[DFT-PBE] SnSiSe4 [#82]: formation energy = -0.38 eV/atom
[PET-MAD-S 1.6 (machine-learned potential)] In4PAsSb2 [#160]: formation energy = -0.26 eV/atom
[SevenNet-l3i5 (machine-learned potential)] WHfN2 [#123]: formation energy = -0.84 eV/atom
[SevenNet-l3i5 (machine-learned potential)] In2BAlN4 [#82]: formation energy = -0.42 eV/atom
[DFT-PBEsol] ZrGe3O8 [#6]: formation energy = -2.07 eV/atom
[DFT-r2SCAN] V2W2Ge3Si5 [#6]: formation energy = -0.20 eV/atom
[MACE-MPA-0 (machine-learned potential)] Ni3Fe5 [#229]: formation energy = 0.04 eV/atom
[MACE-MPA-0 (machine-learned potential)] 1T-NbSe2 [#164] (remark: doubtful: it includes the strain energy of another functional's geometry): formation energy = -0.82 eV/atom
[MS2] Pb4Mg2S5Se [#156] (remark: doubtful: it includes the strain energy of another functional's geometry): formation energy = -0.66 eV/atom
[DFT-PBE] Li4BaN2 [I41/amd] (remark: doubtful: it includes the strain energy of another functional's geometry): formation energy = -0.42 eV/atom
[PET-OMat-S (machine-learned potential)] B2NP [#187] (remark: doubtful: it includes the strain energy of another functional's geometry): formation energy = 0.13 eV/atom
[PET-OMat-S (machine-learned potential)] PdWS2Se2 [P2/m] (remark: doubtful: it includes the strain energy of another functional's geometry): formation energy = -0.24 eV/atom
[DFT-PBE] NbTiTa4C2N4 [#156]: formation energy = -0.89 eV/atom
[revTPSS] Mn2Te3 [#148] (remark: doubtful: it includes the strain energy of another functional's geometry): formation energy = -0.16 eV/atom
[DFT-PBEsol] Ga2Al3As5 [R3m]: formation energy = -0.39 eV/atom
[r2SCAN+D3(BJ)] NbBiTe4 [#11]: formation energy = -0.21 eV/atom
[PBE+D3(BJ)] VAg2F6 [#164]: formation energy = -1.87 eV/atom
[r2SCAN+D3(BJ)] MoTaS4 [#164]: formation energy = -1.14 eV/atom
[DFT-PBE] NbBiPb2O6 [#25] (remark: doubtful: it includes the strain energy of another functional's geometry): formation energy = -1.59 eV/atom
[DFT-r2SCAN] HfAl2MgO6 [#164]: formation energy = -3.17 eV/atom
[PET-OMat-S (machine-learned potential)] GaCuSeTe [#24]: formation energy = -0.36 eV/atom
[DFT (LDA)] WMoO6 [Imma]: formation energy = -2.34 eV/atom
[DFT-PBEsol] AgLiO [#139], initial space group I-4m2 (remark: doubtful: it includes the strain energy of another functional's geometry): formation energy = -1.05 eV/atom
[DFT-r2SCAN] TaTiSi2 [#71] (remark: doubtful: it includes the strain energy of another functional's geometry): formation energy = -0.39 eV/atom